Calculations on CaHf(BO3)2 (R-3, #148) with r²SCAN+rVV10 yield a mean atomic volume of 11.1 A^3/atom.
Calculations on a (121) slab of LaCrO3 (Pnma, #62) with the study of adsorption in HSE06 (starting from r²SCAN's structures) yield a HSE06 adsorption energy of OH of -0.04 eV.
With r²SCAN, we obtain for a (101) slab of HfTiC (C2/m, #12) a work function Φ of 3.79 eV.
With r²SCAN+U, we obtain for Li16Mn7ZrTe8O48 (R3, #146) a magnetization M of 0.26 μB/atom.